Ra4TeSeF4 (space group Cmmm) | PBEsol | electron effective mass m* 0.23 m₀
Cs3 P1 S3 (space group R3m), +0.75% uniaxial strain along [1-100] | DD-RSH-CAM | theoretical smallest direct gap 4.449 eV
Pt1 Sn1 (space group P213), on the lattice of RhSn | r2SCAN | density of electronic states g(E) within roughly 0.4 eV on either side of the Fermi level 0.316 states/eV per atom
Au1 Pt1 (space group P-6m2) | r2SCAN | density of electronic states g(E) within roughly 0.2 eV on either side of the Fermi level 1.216 states/eV per atom | average electron speed at the Fermi level 3.202 10⁵ m/s
Ge2 In1 La1 (space group P-3m1) | MACE-MPA-0 (machine-learned potential) | bulk modulus K 58 GPa
Zn4SSe2Te (space group R3m) | PBEsol | frequency of the lowest Γ-point optical mode (negative values denote imaginary frequencies) 37.96 cm^-1
2H-carborundum (space group P63mc), +2.4% uniaxial strain along [1-100], other dimensions held | HSE03 | theoretical smallest direct gap 4.629 eV [experimental value: unstrained SiC (3C, F-43m): smallest direct gap = 6.0 eV (298 K)]
Mg2 O1 S1 (space group Pmmn), -0.8% biaxial strain in the (001) plane | PBEsol | mean atomic volume 13.6 Å³/atom
N1 Zn1 Zr2 (space group R3m), on the lattice of MgZr2N | LDA | density of electronic states g(E) within roughly 0.2 eV on either side of the Fermi level 0.744 states/eV per atom | average electron speed at the Fermi level 3.050 10⁵ m/s
Ag1 Li1 Pt1 Sn1 (space group F-43m) | PBEsol | elastic stiffness constant C44 59.80 GPa | Poisson's ratio (Voigt–Reuss–Hill average) 0.419
Br1 I4 K5 (space group I4/mmm) | PBEsol+D3(BJ) | enthalpy of formation -2.00 eV/atom
C2 F2 Na1 O6 Rb5 (space group Pm) | HISS+SOC (remark: doubtful) | hole effective mass mh* harmonically averaged over directions 6.470 m₀
tungstia (space group Pbcm), -0.75% uniaxial strain along [100] | HSE06 | unit cell dimension a 3.872 Å | b-axis length 7.696 Å | cell parameter along the c axis 7.428 Å | density 6.958 g/cm³ | average nearest-neighbour interatomic distance 1.788 Å | shortest O–neighbor distance in the first coordination shell 1.752 Å [experimental value: unstrained WO3 (P21/c): density = 7.16 g/cm³]
SrP3 (space group C2/m) | r2SCAN | enthalpy of formation -0.78 eV/atom
Br1 I3 O1 Tl1 W1 (space group Cm) | HSE06 | theoretical Eg 0.00 eV
Al2 As1 P1 (space group R-3m), +0.8% biaxial strain in the (0001) plane | GFN1-xTB (tight binding) | strain energy 0.666 meV atom⁻¹ | average in-plane normal stress (+ tensile, − compressive) 0.950 GPa